Simulation summary

HSE06 ΔSCF on r2SCAN+rVV10 geometries run on clean surface of HfO2 in the amorphous phase, surface Hf atom (bonded to 5 O, and to Cl of the adsorbate; 1.7 Å below the adsorbate-free surface's top heavy atom) beside reacted HfCl4 (split into Cl3Hf (on Hf and O) and Cl (on Hf)), coverage 0.84 × 10¹⁴ cm⁻² (remark: its lab check passed, but had no case like this; one small patch, and a learned potential made the glass; its calibration, in a metal, may not carry over; other products may be lower; less sure for a transition metal in a compound) finished: Hf 4f7/2 core-level binding energy (CLBE, from the surface's pre-adsorption vacuum level, aligned to one measured peak) = 22.07 eV
rev-vdW-DF2 run on Rh(100)-mediated conversion of Rh(acac)(CO)2* to Rh(CO)2* and acac*, acac: acetylacetonate finished: length of the breaking Rh-O bond in the transition state = 2.65 Å, magnitude of the imaginary vibrational wavenumber at the saddle point, slab kept rigid = 29 1/cm, net adsorbate charge at the transition state from Bader analysis = -0.81 e, change in forward activation energy on including zero-point energy = -0.03 eV
optB86b-vdW on r2SCAN geometries run on trigonal niobium nitride Nb2N (P-31m), Os_{N}, most stable of the symmetry-inequivalent sites, chemical-potential limits from the pure elements or the onset of spontaneous vacancies, other compounds neglected (remark: not checked against measurements) finished: solution energy of Os under Nb-rich conditions, relative to bulk Os = 4.46 eV, solution energy of Os under N-rich conditions, relative to bulk Os = 7.61 eV
DFT-PBEsol run on single W adatom on the Cu(100) surface alloy with 25 at.% Ir in the outermost layer (remark: the same calculation in r2SCAN+rVV10 missed its lab check on metal adatoms; the adatom is metastable, as it's lower once it enters or rearranges the surface; the adatom is partly embedded, or the surface buckles under it; the added element's arrangement is assumed) finished: ΔE_ads from the free atom (negative = exothermic) = -6.181 eV
DFT-r2SCAN run on excess Rb atom dissolved in porous OSG (SiCOH) at two methyl groups per three Si, most stable site in each amorphous cell, cell-averaged (remark: not checked against measurements; the glass is a bond-switching model; charge or spin leaves the guest in some cells) finished: trap level E_t − E_v (+/0) = 5.35 eV
RPBE//rev-vdW-DF2 run on CH3C(CH2)CH3* on Al/Cu-terminated η2-CuAl(001), Miller indices in the b < c < a setting (remark: the same calculation in rev-vdW-DF2 missed its lab check) finished: E_ads (negative if bound) = -0.22 eV, reaction energy of formation from gaseous CH4 and gaseous H2 = 3.46 eV
DFT-r2SCAN run on NbN (P-6m2), O migration by the interstitial mechanism (remark: not checked against measurements; a lower path may have been missed) finished: activation energy for migration along [001] neglecting zero-point energy = 3.43 eV, E_m along [001] (with ZPE) = 3.39 eV
r2SCAN on HSE06 geometries run on wurtzite GaN (P63mc), Li on Ga's site next to interstitial Li, charge 0, spin 1/2, about Cs symmetry, nucleus: Ga with 4 N at 1.91 to 1.97 Å and 1 Li at 2.62 Å, 1.97 Å from the atom with the most spin, mean of 2 alike (remark: the isotropic part lacks core polarization; in a test radical the isotropic part was over 25% off the all-electron value) finished: isotropic hf interaction constant a of ⁶⁹Ga = -89.0 MHz, ⁶⁹Ga anisotropic hyperfine parameter b (A∥ = a + 2b) = 1.87 MHz
one-shot HSE06 on r2SCAN+rVV10 orbitals and geometries run on free-standing (011) slab of polar orthorhombic (Pca21) Hf0.5Zr0.5O2 with 8 cation layers, polar c axis, alternating Hf and Zr planes, 1×2 supercell, 1 OH⁻ adsorbed on the positive surface and 1 H⁺ on the negative surface per 75 Å² cell (remark: not checked against measurements; includes the effect of the field from its faces' net charge; the bare film is only metastable) finished: total-energy change per pair of compensating surface charges, relative to the bare film, with H2O consumed (negative if favored) = -2.915 eV
DD-PBE0 on HSE06 geometries run on gallium arsenide GaAs, Mn_{Ga}, charge 0, spin 2, about C3v symmetry, nucleus: As with 4 Ga at 2.45 to 2.46 Å, 6.2 Å from the atom with the most spin, mean of 3 alike finished: ⁷⁵As nuclear quadrupole coupling constant = 6.57 MHz, N↑ − N↓ in the atom's Voronoi cell = -0.019 electrons
r2SCAN+rVV10 run on a-Si4O5N2, reaction Si-N + H2 → Si-H + H-N of one molecule with one Si-N bond, at one 1.8 Å bond picked for a low transition state, with the attacked Si bonded to 3 N and 1 O, and the leaving N to 3 Si at angles of 88° and 129° to the bond, before the molecule comes (remark: a learned potential made the glass) finished: Bader effective charge of the Si being attacked = 3.09 e, AIM charge on the departing nitrogen atom = -2.31 e
HSE06-D3(BJ)//r2SCAN+rVV10 with a ωB97M-V cluster correction run on (2×1)-reconstructed Si(100) surface with each dimer atom capped by a single I, etch step (*Si)2(*SiI)SiI + NH3(g) → (*Si)2(*SiI)Si(NH2) + HI(g) (NH3 replacing I), 1.18 nm² supercell (remark: r2SCAN+rVV10 missed its lab check on barriers; a higher saddle may lie on the way; includes the strain of a crowded layer) finished: energy barrier from the adsorbed reactants to the transition state = 0.70 eV, TS energy relative to isolated reactants = 0.57 eV, energy barrier for the reverse reaction, starting from an intermediate = 0.75 eV
rev-vdW-DF2//r2SCAN+rVV10 run on H-terminated 4H-SiC(11-20), neutral O atom on C's site, 1.07 nm² surface cell (remark: r2SCAN+rVV10 missed its lab check; the dopant has lost some of that site's bonds) finished: segregation energy from the fifth atomic layer to the third atomic layer, negative if favourable = -0.14 eV, segregation energy from the fifth atomic layer to the top atomic layer, with that site's H gone to the gas as ½ H2 (negative if favourable) = -1.43 eV
DD-RSH-CAM run on orthorhombic magnesium zinc oxide MgZnO2 (Pmc2_1), Gd_{Mg}, ordered phase of the alloy (remark: a further charge may be stable; this method missed its lab check) finished: upper limit of the stable charge-state range = 1 e, lowest stable charge state q = 0.00 e
r2SCAN+rVV10 run on hydroxylated α-cristobalite SiO2(101) (single silanols, 4.9 OH/nm²), band of the C-H stretch of CH bonded to two C and Mg (5 modes per cell) at the reacting site after the step O-SiMe3* + MgCp2 → O-Mg(C5H5)* + Si(C5H5)Me3 (earlier: SiMe3(NMe2) binds at O-H and loses NMe2 as HNMe2), 1.6 nm² supercell (remark: such values missed their lab check in r2SCAN+rVV10; the product may have lower forms) finished: intensity-weighted harmonic frequency ΣI_iω_i/ΣI_i = 3196 1/cm, anharmonic vibrational frequency in the Morse approximation = 3071 1/cm, harmonic vibrational frequency upon H-to-D isotopic substitution = 2364 1/cm
DFT-r2SCAN run on amorphous gallium zinc oxide with an atomic Ga:Zn ratio of 5:1, O atom (bonded to 2 Ga and 1 Zn; 2.30 Å from the defect) at interstitial H (charge -1; as H on metal; nearest metals Ga at 1.5 Å, Zn at 2.1 Å, Ga at 2.5 Å, Ga at 2.8 Å and Ga at 2.9 Å) (remark: not checked against measurements; a learned potential made the glass; usually not the lowest form at this charge; without the cell's charged background, about 0.2 eV higher per unit of positive charge; with the core hole its sign may differ) finished: initial-state contribution to the O 1s binding energy shift from the average over O atoms in the defect-free film = -0.55 eV, O 1s binding energy shift in the initial-state approximation, relative to the same atom without the defect = -0.04 eV
optB88-vdW//rev-vdW-DF2 run on the reaction SiH4* + Cl* → SiH3* + HCl* on Si-terminated PtSi(011) (axes b < a < c) precovered with 6.3 Cl per nm², 1.58 nm² cell (remark: the same calculation in rev-vdW-DF2 missed its lab check on clean surfaces' barriers; only an estimate, as no saddle converged) finished: coverage-induced shift of the transition-state energy from its clean-surface value, both relative to the gas phase = 0.65 eV
transition-state theory with Eckart tunneling on PBE0-D3(BJ)//ωB97X-D3(BJ) run on gas-phase ligand exchange between VOCl3 and SiH3N(CH3)2 to form VO(N(CH3)2)Cl2 and SiH3Cl (remark: not checked against measurements) finished: log10 of the bimolecular rate constant in cm³/(molecule·s) at 100 °C (high-pressure limit) = -19.2, log10 of the bimolecular rate constant in cm³/(molecule·s) at 200 °C (high-pressure limit) = -18.6, log10 of the bimolecular rate constant in cm³/(molecule·s) at 300 °C (high-pressure limit) = -18.1, log10 of the bimolecular rate constant in cm³/(molecule·s) at 400 °C (high-pressure limit) = -17.8
LAK on r2SCAN geometries run on amorphous indium gallium oxide with an atomic In:Ga ratio of 2:1, Ga atom (bonded to 5 O; 3.14 Å from the defect) at interstitial H (charge -1; as a hydroxyl; nearest metals In at 2.5 Å, In at 2.6 Å, In at 2.7 Å, Ga at 2.8 Å and Ga at 3.1 Å) (remark: such values missed their lab check; a learned potential made the glass; metals trap two of the electrons, and in HSE06 such forms are almost never as stable as charge +1; includes a lasting rearrangement of the glass) finished: gallium-71 quadrupolar coupling C_Q = 15.6 MHz
ωB97M-V//r2SCAN+rVV10 run on (111)-oriented CdF2 surface, reaction CdI* + F* + HI(g) → CdI2* + HF(g) at a top Cd atom (originally bonded to 7 F), surface unit cell of 1.50 nm² (remark: not checked against measurements; a state may be metastable) finished: reaction energy ΔE for taking up the ligand = -1.05 eV
DFT-r2SCAN run on amorphous indium gallium oxide with an atomic In:Ga ratio of 1:5, O atom (bonded to 2 In and 2 Ga; to 2 In and 1 Ga without the defect; 3.12 Å from the defect) at interstitial H (charge -1; as a hydroxyl; nearest metals Ga at 2.3 Å, Ga at 2.6 Å, In at 2.7 Å, Ga at 2.8 Å and Ga at 3.1 Å) (remark: such values missed their lab check; a learned potential made the glass; metals trap two of the electrons, and in HSE06 such forms are almost never as stable as charge +1; the sign means little, as η is near 1) finished: oxygen-17 quadrupolar coupling C_Q = 1.82 MHz, η (EFG) = 0.99
PBEsol on rescaled r2SCAN geometries run on tetragonal iridium oxide IrO2 (P4_2/mnm), N_{i}, kick-out configuration with N on the O site, in equilibrium with 1 bar N2, provided no compound precipitates (remark: not checked against measurements) finished: log₁₀ solubility of N (N/host atomic ratio) at 100 °C = -54.4, log₁₀ solubility of N (N/host atomic ratio) at 400 °C = -32.2, log₁₀ solubility of N (N/host atomic ratio) at 800 °C = -21.9
G0W0@ωB97X-D3(BJ)//ωB97X-D3(BJ) run on gaseous Cu(OH)(dmap), name: (1-dimethylamino-2-propoxo)(hydroxo)copper (remark: not checked against measurements) finished: vertical ionization energy from occupied level 31 (counted from the HOMO, degenerate levels as one) = 14.9 eV, vertical ionization energy from occupied level 32 (counted from the HOMO, degenerate levels as one) = 15.1 eV, vertical ionization energy from occupied level 33 (counted from the HOMO, degenerate levels as one) = 15.4 eV, vertical ionization energy from occupied level 34 (counted from the HOMO, degenerate levels as one) = 15.7 eV, vertical ionization energy from occupied level 35 (counted from the HOMO, degenerate levels as one) = 15.7 eV, vertical ionization energy from occupied level 36 (counted from the HOMO, degenerate levels as one) = 16.5 eV
LC-ωPBE-D3(BJ)/SMD//B3LYP-D4 run on wet-etch step in which aqueous F⁻ together with NH4⁺ breaks the Si-O bond of Si(OSiH3)3-OSiH3 (cluster model for SiO2), reactants plus 3 explicit H2O, preformed etchant complex conc. 1 M, associative mechanism (remark: this method missed its lab check; the change with temperature is unreliable) finished: log10 of the Eyring rate constant per bond (s⁻¹) at 80 °C and 1 M preassociated etchant = -1.3
RPBE run on diffusion of the pair of substitutional Ru and a vacancy on Al sites along the Σ5 (310)[001] symmetric tilt grain boundary in CsCl-type RhAl (remark: not checked against measurements; a path might leave an antisite behind; not relaxed in its magnetic state) finished: migration barrier along [1-30] = 4.00 eV
DFT-r2SCAN run on amorphous In-Zn oxide (In:Zn = 2:1), 24 Zn atoms, defect-free, quenched sample 5 (remark: not checked against measurements; a learned potential made the glass) finished: average initial-state Zn 1s binding energy shift of the 17 atoms coordinated by 4 O, relative to the average over all Zn atoms = 0.03 eV, average initial-state Zn 1s binding energy shift of the 7 atoms coordinated by 5 O, relative to the average over all Zn atoms = -0.08 eV
r2SCAN on r2SCAN+rVV10 geometries run on a-Hf2Si2O5N2, reaction Hf-O + HBr → Hf-Br + H-O of one molecule with one Hf-O bond, one representative bond, length 2.27 Å, reacting Hf center with 5 O and 2 N neighbors, departing O with 3 Hf at 101° and 106° relative to the bond (remark: the same calculation in r2SCAN+rVV10 missed its lab check on reaction energies; a learned potential made the glass; other bonds change too; the search is unsure in glasses with a metal; the molecule falls apart with no barrier; the attacked bond doesn't fully break) finished: Δ_rE relative to the infinitely separated molecule and glass, negative if exoergic = 2.49 eV
optB88-vdW//rev-vdW-DF2 run on the reaction N2H4* → NH2NH* + H* on Ir(111) precovered with 3.1 acac per nm², 1.61 nm² cell, acac: acetylacetonate (remark: not checked against measurements; the layer rearranges into a higher form than its reference, and a lower one may exist; the layer rearranges into a lower form than its reference; the layer has a lower arrangement that the search missed; the search may have missed a lower arrangement of the layer) finished: ΔE_r (each adsorbed species calculated separately) = 0.37 eV
DFT-r2SCAN run on a-HfO2 with Pt(111) top and bottom electrodes, Hf atom (bonded to 5 O at 2.03 to 2.12 Å and 2 Pt at 2.95 to 3.15 Å; 4.2 Å from the defect's centre; 2.7 Å into the amorphous HfO2 from the electrode's outer plane) at H on O's site (1.9 Å into the amorphous HfO2 from the electrode's outer plane) in a stack (remark: one small model of the interface; the stack has a lower, rebuilt form; includes a wider rearrangement of the stack; atoms move off their sites) finished: Bader charge on Hf in the ground state = 2.55 e, change in the atom's electron count on creating its core hole, for bands within about 1 eV of the Fermi level = 0.12
ωB97M-V/SMD//B3LYP-D4 run on aqueous cleavage of the Si-Si bond of SiF-Si at a corner of a ten-atom cage cut from silicon and capped with H, as on a (111) face (a cluster model of silicon) by acid hydrolysis with H3O⁺, explicit solvation by 3 further H2O, 1 mol dm⁻³ etchant, by an associative mechanism (remark: this method missed its lab check; rough, as its top isn't a saddle; a lower path may exist; probably too high, as the hydronium must stay beside the bond) finished: ΔG‡ at 25 °C (maximum rise in G from the reactants or any prior minimum) = 165.0 kJ/mol, log₁₀(k_TST/s⁻¹) per bond (25 °C, [etchant] = 1 M) = -16.1, log_10 of the second-order transition-state theory rate constant per bond in M⁻¹ s⁻¹ (25 °C, dilute limit) = -16.1
HSE06 on r2SCAN geometries run on amorphous In-Ga-Zn-O (In:Ga:Zn = 2:3:1), O atom (bonded to 1 In and 2 Ga at 1.83 to 2.13 Å) (the higher in coupling of 2 such), defect-free, melt-quenched sample 7 (remark: such values missed their lab check; a learned potential made the glass) finished: oxygen-17 quadrupolar coupling C_Q = 5.78 MHz
DFT-HSE06 run on α-Al2O3, N_{O}-Cu_{i} associate, charge -1, spin 1/2, about C1 symmetry, nucleus: Cu with 1 N at 1.93 Å, 3 O at 2.01 to 2.29 Å and 2 Al at 2.12 to 2.25 Å, part of the defect, 2.12 Å from the atom with the most spin (remark: transition-metal guests' couplings missed their lab check; this charge is never the stable one) finished: ⁶³Cu A-tensor eigenvalue with the smallest absolute value = 2488 MHz, middle-magnitude principal ⁶³Cu HFCC = 2506 MHz, ⁶³Cu principal hyperfine coupling constant (largest in magnitude) = 2714 MHz, core-polarization contribution to the isotropic hyperfine coupling constant of ⁶³Cu = 14.9 MHz